{"formula": "Pd3Tl2Se2", "sg": "R-3m", "xc": "r2SCAN meta-GGA", "absorption cross section per unit volume of a small sphere in water from 400 to 700 nm [μm²/μm³]": 17, "absorption cross section per unit volume of a small sphere in water from 700 to 1350 nm [μm²/μm³]": 8.1}
{"formula": "Sr2PtZn3", "sg": "Fmmm", "xc": "r2SCAN meta-GGA", "absorption cross section per unit volume of a small sphere in water from 400 to 700 nm [μm²/μm³]": 30, "absorption cross section per unit volume of a small sphere in water from 700 to 1350 nm [μm²/μm³]": 8.8}
{"formula": "PtCuAg2", "sg": "Pmm2", "xc": "r2SCAN meta-GGA", "absorption cross section per unit volume of a small sphere in water from 400 to 700 nm [μm²/μm³]": 21, "absorption cross section per unit volume of a small sphere in water from 700 to 1350 nm [μm²/μm³]": 5.1}
{"formula": "CaPdAu5", "sg": "I-4m2", "xc": "r2SCAN meta-GGA", "absorption cross section per unit volume of a small sphere in water from 400 to 700 nm [μm²/μm³]": 22, "absorption cross section per unit volume of a small sphere in water from 700 to 1350 nm [μm²/μm³]": 4.2}
{"formula": "Sr2Pd3AuGa4", "sg": "P-4m2", "xc": "r2SCAN meta-GGA", "absorption cross section per unit volume of a small sphere in water from 400 to 700 nm [μm²/μm³]": 34, "absorption cross section per unit volume of a small sphere in water from 700 to 1350 nm [μm²/μm³]": 3.7}
{"formula": "Y2FeAu", "sg": "P4/mmm", "xc": "r2SCAN meta-GGA", "absorption cross section per unit volume of a small sphere in water from 400 to 700 nm [μm²/μm³]": 23, "absorption cross section per unit volume of a small sphere in water from 700 to 1350 nm [μm²/μm³]": 6.4}
{"formula": "Y3Ir2Sn4", "sg": "C2/m", "xc": "r2SCAN meta-GGA", "absorption cross section per unit volume of a small sphere in water from 400 to 700 nm [μm²/μm³]": 14, "absorption cross section per unit volume of a small sphere in water from 700 to 1350 nm [μm²/μm³]": 5.6}
{"formula": "ScTe4", "sg": "P4/mcc", "xc": "r2SCAN+rVV10", "absorption cross section per unit volume of a small sphere in water from 400 to 700 nm [μm²/μm³]": 11, "absorption cross section per unit volume of a small sphere in water from 700 to 1350 nm [μm²/μm³]": 4.8}